First-principles data

trigonal ordered GaSe0.5S0.5 (space group P-3m1, no. 164) was studied in vdW-DF3-opt2, where its vacuum level difference across the freestanding monolayer equals 0.24 eV.
Within r2SCAN+rVV10, rhombohedral Bi2Te3 is found to have a vacuum level difference across the freestanding monolayer of 0.00 eV.
Within r2SCAN+D4, orthorhombic AsS (space group Pbcn, no. 60) is found to have a vacuum level difference across the freestanding monolayer of 0.00 eV.